Calculated properties

[r2SCAN+rVV10 with HSE06 band edges] ZnTe (space group F-43m), interstitial Cr (remark: a lower state may be missing; the guest may have taken a host atom's site; spin-orbit coupling matters here, and is left out; less sure for a partly filled d or f shell): (0/−1) level relative to the valence band maximum = 2.18 eV, (0/−1) level's depth below the conduction band minimum = 0.15 eV
[DD-r2SCAN] monoclinic HfO2 (space group P21/c), In on Hf's site next to Ti on Hf's site, in its lowest form at each charge (remark: the pair may not be bound; not checked against measurements): (−1/−2) level relative to the valence band maximum = 4.43 eV, shift per unit pressure of the (-1/-2) defect level measured from the valence band edge, ET − EV = 29 meV/GPa, pressure derivative of the (-1/-2) level depth below the conduction-band minimum = -21 meV/GPa
[G₀W₀@r2SCAN + r2SCAN relaxation energies] HfZrO4 (space group P-1), Se on O's site, an ordered alloy, on the 2i site with 1 Hf + 2 Zr + 1 O neighbours at a mean 2.20 Å (remark: the host's gap may be too narrow; not converged with the cell's size; not checked against measurements): (+2/0) level relative to the valence band maximum = 2.34 eV
[HSE06] 4H-CSi, C-C pair (C_{i}–C_{i}), most stable configuration of each charge state (remark: not checked against measurements): (+1/0) level relative to the valence band maximum = 0.70 eV, shift per unit pressure of the (+1/0) defect level measured from the valence band edge, ET − EV = 8 meV/GPa, pressure derivative of the (+1/0) level depth below the conduction-band minimum = -6 meV/GPa
[DD-r2SCAN] bixbyite In2O3 (space group Ia-3), Te on O's site, net spin 1 μB at charge +3 and 0 μB at charge +2, in a metastable form at charge +2 (remark: it has rearranged away from the named sites; one charge is never the lowest (negative U)): (+3/+2) level relative to the valence band maximum = 2.15 eV, (+3/+2) level's depth below the conduction band minimum = 1.37 eV
[DD-r2SCAN] AlN, Sc-B pair (Sc_{Al}–B_{Al}), most stable configuration of each charge state (remark: not checked against measurements): (0/−1) level relative to the valence band maximum = 6.08 eV, shift per unit pressure of the (0/-1) defect level measured from the valence band edge, ET − EV = 12 meV/GPa, pressure derivative of the (0/-1) level depth below the conduction-band minimum = 31 meV/GPa
[r2SCAN+rVV10 with HSE06 band edges] 1T-HfS2 (space group P-3m1), vanadium (V, which isn't a vacancy) on Hf's site (remark: less sure for a partly filled d or f shell; a lower state may be missing; this method missed its lab check): (−1/−2) level relative to the valence band maximum = 1.50 eV, (−1/−2) level's depth below the conduction band minimum = 0.35 eV
[DD-r2SCAN] cubic O3Y2, Si-Ca pair (Si_{Y}–Ca_{Y}), most stable configuration of each charge state (remark: its two charges lie on unlike sites or axes; not checked against measurements): (+1/0) level relative to the valence band maximum = 1.83 eV, shift per unit pressure of the (+1/0) defect level measured from the valence band edge, ET − EV = -9 meV/GPa, pressure derivative of the (+1/0) level depth below the conduction-band minimum = 38 meV/GPa
[HSE06] O adatom on free-standing monolayer SnO (remark: the adatom has sunk in, nearly as a split interstitial; one charge is never the lowest in HSE06 (negative U); such values missed their lab check): (0/−1) level relative to the valence band maximum = 2.86 eV, (0/−1) level's depth below the conduction band minimum = 1.13 eV, (0/-1) transition level referenced to vacuum = -3.24 eV
[r²SCAN] baddeleyite (O2Zr), substitutional Ni impurity at the Zr site (Ni_{Zr}), total magnetic moment 1 μB for q = +1 and 2 μB for q = 0 (remark: the same atoms are lower as another defect; the spin is unsure; the host itself traps this carrier about as well; this method missed its lab check): (+1/0) level relative to the valence band maximum = 0.60 eV, (+1/0) level's depth below the conduction band minimum = 3.56 eV
[r²SCAN] α-Al2O3 (space group R-3c), O-Y pair (O_{i}–Y_{Al}), most stable configuration of each charge state (remark: not checked against measurements): (+1/0) level relative to the valence band maximum = 0.60 eV, shift per unit pressure of the (+1/0) defect level measured from the valence band edge, ET − EV = 7 meV/GPa, pressure derivative of the (+1/0) level depth below the conduction-band minimum = 43 meV/GPa
[r2SCAN with HSE06 band edges] CN4Si2 (space group Aea2), substitutional Mo impurity at the C site (Mo_{C}) (remark: less sure for a partly filled d or f shell; an unsure finite-size correction; the carriers may be the host's own; a charge may not be stable; the host's gap may be too narrow): (−2/−3) level relative to the valence band maximum = 5.01 eV, (−2/−3) level's depth below the conduction band minimum = 0.77 eV
[r2SCAN+rVV10 on r2SCAN geometries] Y interstitial in a-SiOCN with 11% H, most stable site in each amorphous cell, cell-averaged (remark: not checked against measurements; the glass is a bond-switching model; charge or spin leaves the guest in some cells): (+1/0) level relative to the valence band maximum = 3.37 eV
[r²SCAN] GaN, Sn-F pair (Sn_{Ga}–F_{N}), most stable configuration of each charge state (remark: the pair may not be bound; its two charges lie on unlike sites or axes; not checked against measurements): (+3/+1) level relative to the valence band maximum = 0.70 eV, shift per unit pressure of the (+3/+1) defect level measured from the valence band edge, ET − EV = -13 meV/GPa, pressure derivative of the (+3/+1) level depth below the conduction-band minimum = 48 meV/GPa